DFT results

Task: estimate the MACE-MPA-0 (machine-learned potential) result for GaB5As6 (Pmm2) (-2% uniaxial strain along [001]).
Answer: ΔE vs. the undeformed cell 2.237 meV atom⁻¹ and uniaxial normal stress (compression negative) -2.332 GPa